Computed values

PBEsol gives NiAu4Cu5 (P4/mmm) (remark: without LO-TO splitting) a maximum zone-center phonon frequency (no LO-TO splitting) of 253 cm^-1.

MACE-MPA-0 (machine-learned potential) predicts that FePt₄Ni₇ intermetallic (P-1, triclinic) (remark: without LO-TO splitting) has a maximum zone-center phonon frequency (no LO-TO splitting) of 246 cm^-1.

PET-OMAD-S (machine-learned potential) gives C14 Mg2Lu (P63/mmc) (remark: without LO-TO splitting) a maximum zone-center phonon frequency (no LO-TO splitting) of 339 cm^-1.

MEAM (force field) predicts that Co3Cu4 (I4mm) (remark: without LO-TO splitting) has a maximum zone-center phonon frequency (no LO-TO splitting) of 232 cm^-1.

PET-OMat-S (machine-learned potential) predicts that Pb4SnSe4Te (Cm) (remark: without LO-TO splitting) has a maximum zone-center phonon frequency (no LO-TO splitting) of 150 cm^-1.

MACE-MPA-0 (machine-learned potential) gives nickel aluminum phosphide (NiAlP) (F-43m, cubic) (remark: without LO-TO splitting) a maximum zone-center phonon frequency (no LO-TO splitting) of 266 cm^-1.

PBEsol predicts that LaNi₂Zn₅ intermetallic (Immm, orthorhombic) (remark: without LO-TO splitting) has a maximum zone-center phonon frequency (no LO-TO splitting) of 257 cm^-1.

EAM (force field) gives Ni₂CuAl₂ intermetallic (P3m1, trigonal) (remark: without LO-TO splitting) a maximum zone-center phonon frequency (no LO-TO splitting) of 338 cm^-1.

Stillinger-Weber (force field) gives CdHg2S3 (Cmc21) (remark: without LO-TO splitting) a maximum zone-center phonon frequency (no LO-TO splitting) of 362 cm^-1.

PET-OMat-S (machine-learned potential) gives In₂CuAsTe₂ (I-4m2, tetragonal) (remark: without LO-TO splitting) a maximum zone-center phonon frequency (no LO-TO splitting) of 197 cm^-1.

MACE-MPA-0 (machine-learned potential) predicts that Y₅SiSe₄ (I4/m, tetragonal) (remark: without LO-TO splitting) has a maximum zone-center phonon frequency (no LO-TO splitting) of 308 cm^-1.

PET-OMat-S (machine-learned potential) predicts that strontium calcium germanide (SrCa₃Ge₂) (Pmc2₁, orthorhombic) (remark: without LO-TO splitting) has a maximum zone-center phonon frequency (no LO-TO splitting) of 205 cm^-1.

PET-OMAD-S (machine-learned potential) gives Zr2WVC4 (R3m) (remark: without LO-TO splitting) a maximum zone-center phonon frequency (no LO-TO splitting) of 712 cm^-1.

PBEsol gives Cs4BeP2 (R-3m) (remark: without LO-TO splitting) a maximum zone-center phonon frequency (no LO-TO splitting) of 849 cm^-1.

PBEsol predicts that Nb2FePd (P4/mmm) (remark: without LO-TO splitting) has a maximum zone-center phonon frequency (no LO-TO splitting) of 228 cm^-1.

PBEsol gives MoIr₂Co intermetallic (I4/mmm, tetragonal) (remark: without LO-TO splitting) a maximum zone-center phonon frequency (no LO-TO splitting) of 234 cm^-1.

SevenNet-0 (machine-learned potential) predicts that Ga₃NAsSb (Imm2, orthorhombic) (remark: without LO-TO splitting) has a maximum zone-center phonon frequency (no LO-TO splitting) of 310 cm^-1.

PBEsol gives PtNi2Cu3 (P-6m2) (remark: without LO-TO splitting) a maximum zone-center phonon frequency (no LO-TO splitting) of 285 cm^-1.

PET-OMat-S (machine-learned potential) predicts that Hg2SiS4 (I-42m) (remark: without LO-TO splitting) has a maximum zone-center phonon frequency (no LO-TO splitting) of 496 cm^-1.

MACE-MPA-0 (machine-learned potential) predicts that Ba₃Mg₂Zn intermetallic (P4/mmm, tetragonal) (remark: without LO-TO splitting) has a maximum zone-center phonon frequency (no LO-TO splitting) of 146 cm^-1.

MACE-MPA-0 (machine-learned potential) gives strontium iridium oxide (SrIrO₄) (C2/c, monoclinic) (remark: without LO-TO splitting) a maximum zone-center phonon frequency (no LO-TO splitting) of 687 cm^-1.

rVV10 gives GeRhTe₃ (R-3, rhombohedral) (remark: doubtful: it relaxed to a cell whose proportions differ from the given one's by over 8%; without LO-TO splitting) a maximum zone-center phonon frequency (no LO-TO splitting) of 259 cm^-1.

MACE-MPA-0 (machine-learned potential) predicts that Ca₃Ag₂Zn intermetallic (P4/mmm, tetragonal) (remark: without LO-TO splitting) has a maximum zone-center phonon frequency (no LO-TO splitting) of 152 cm^-1.

MACE-MPA-0 (machine-learned potential) predicts that Co₂PdNi₄ intermetallic (R-3m, rhombohedral) (remark: without LO-TO splitting) has a maximum zone-center phonon frequency (no LO-TO splitting) of 271 cm^-1.